Cr2O3 (space group Pbcn) by r2SCAN+U → average net Bader charge per Cr atom 1.86 e, average net Bader charge per O atom -1.24 e
intermetallic Ca2InAl (space group #38) by r²SCAN → average net Bader charge per Ca atom 1.32 e, average net Bader charge per In atom -1.63 e, average net Bader charge per Al atom -1.02 e
Zr4InSbN2 (space group P-6m2) by r²SCAN → average net Bader charge per Zr atom 1.54 e, average net Bader charge per In atom -1.00 e, average net Bader charge per Sb atom -1.17 e, average net Bader charge per N atom -1.99 e
rubidium cadmium manganese chloride RbCdMnCl5 (space group #15) by r2SCAN+U+rVV10 → average net Bader charge per Rb atom 0.88 e, average net Bader charge per Cd atom 1.24 e, average net Bader charge per Mn atom 1.42 e, average net Bader charge per Cl atom -0.71 e